A dilute Te solute in Zr5C4 in R-3m was studied in r2SCAN meta-GGA, where its heat of solution of Te on C's site equals 1.41 eV, its heat of solution of Te on C's site at saturation equals 3.35 eV and its change of volume by one atom of Te on C's site equals 18.3 Å³.

A dilute Te solute in TiTaC2 in R-3m was studied in r2SCAN meta-GGA, where its heat of solution of Te on C's site equals 6.21 eV, its heat of solution of Te on C's site at saturation equals 6.79 eV and its change of volume by one atom of Te on C's site equals 20.5 Å³.